Computed values

harmonic transition-state theory on r2SCAN+rVV10//rev-vdW-DF2 predicts that the reaction CO* → C* + O* on Mo(110) precovered with 8.9 Cl per nm² (1.12 nm² cell) (remark: the same calculation in rev-vdW-DF2 missed its lab check on clean surfaces' barriers; the barrier may be too high, as the path starts above the reactants' lowest state; any barrier to entering the layer is left out) has a log10(s$_{r}$) at 300 °C, with s$_{r}$ the reactive sticking coefficient without blocking by the layer of -5.3.